Simulation summary

With r²SCAN, we obtain for Mg2Sn4Se5Te (space group P3m1) an energy of formation of -0.66 eV/atom.
Calculations on HfSe3 (space group P2_1/m) ((001) in-plane biaxial strain of -1.5%) with HSE06+D3(BJ) yield a volume of 21.5 Å³/atom.
Calculations on InGaAl2P4 (space group Cm) ((001) in-plane biaxial strain of -3%) with r2SCAN+D3(BJ) yield a mean electronic relative permittivity of 8.309 and a long-wavelength refractive index (mean over directions) of 2.883.
Calculations on CdZn7Se2Te6 (space group Pmm2) (+0.8% biaxial strain in the (010) plane) with PBEsol yield an energy relative to the unstrained cell of 1.030 meV/atom and a mean in-plane stress, positive in tension of 0.755 GPa.